DFT results

crystal & space group & case & functional & remark & result \\
\hline
K2AgCoH6 & P-3m1 & neutral K vacancy, 30-atom cell, from the pure elements & DFT-LDA & doubtful: it includes the strain energy of another functional's geometry & formation energy 3.20 eV \\
TiPdCuIn & F-43m & - & GGA-PBEsol & without LO-TO splitting & ω_max(Γ) 203 cm⁻¹ \\
MgSc2Zr & P4/mmm & Hf_Zr center, 1 out of 8 & r²SCAN & - & substitution energy 0.07 eV \\
In2GaBP4 & Pm & V_P× center (site 4 of 4), periodic cell with 32 atoms & GGA-PBEsol & doubtful & net μ_spin per cell 0.478 μB; max. atomic spin moment ms 0.049 μB \\
Ba2Zr6O13 & C2/m & V_Ba× center, periodic cell with 42 atoms & GGA-PBEsol & - & N(E) within ~0.4 eV of EF 0.156 states/eV per atom \\
cubic perovskite SrNiO3 & - & Mg_Ni center, 1 out of 8 & HSE & doubtful & substitution energy -1.55 eV \\
K4Ag2SbBi & Amm2 & - & BEEF-vdW & - & V/N 37.4 Å3/atom \\
Co3Ni2Cu3 & R3m & Fe_Co center (next to 9 Co and 3 Ni), 16.7% Fe doping & GGA-PBEsol & - & N(E) within ~0.4 eV of EF 1.018 states/eV per atom; degree of spin polarisation around EF -40.18 %; net μ_spin per cell 11.33 μB; max. atomic spin moment ms 2.362 μB \\